At the r2SCAN + spin-orbit coupling level, valence-band holes in tetragonal ordered BeTe0.5Se0.5 (I-42d) shows a S (900 K, doping 1e+18 cm⁻³) of 644 uV/K, a S (900 K, doping 1e+19 cm⁻³) of 447 uV/K, a S (900 K, doping 1e+20 cm⁻³) of 257 uV/K and a S (900 K, doping 1e+21 cm⁻³) of 108 uV/K.

At the r2SCAN + spin-orbit coupling level, electrons in Ag2HgSiS4 (I-42m) (remark: The undoped crystal's own electrons and holes change the coefficient by 10 μV/K or more up to 10¹⁸ per cm³ at 900 K, and the second set's often at heavier doping and lower temperature too. Those values hang on the gap, and on giving electrons and holes the same relaxation time. r2SCAN usually makes a gap too narrow. HSE06 gives these bands a gap of 1.53 eV) shows a S (900 K, doping 1e+18 cm⁻³) of -395 uV/K, a S (900 K, doping 1e+19 cm⁻³) of -255 uV/K and a S (900 K, doping 1e+20 cm⁻³) of -117 uV/K.

At the HSE06 + spin-orbit coupling level, valence-band holes in tetragonal ordered GaSb0.5P0.5 (P-4m2) shows a S (900 K, doping 1e+18 cm⁻³) of 434 uV/K, a S (900 K, doping 1e+19 cm⁻³) of 360 uV/K and a S (900 K, doping 1e+20 cm⁻³) of 200 uV/K.

According to HSE06 + spin-orbit coupling, holes in Na2Ca(SO4)2 (C2/c) (remark: The holes are so heavy that they may hop rather than move in bands, which the calculation assumes) has a S (900 K, doping 1e+18 cm⁻³) of 848 uV/K, a S (900 K, doping 1e+19 cm⁻³) of 649 uV/K, a S (900 K, doping 1e+20 cm⁻³) of 451 uV/K and a S (900 K, doping 1e+21 cm⁻³) of 252 uV/K.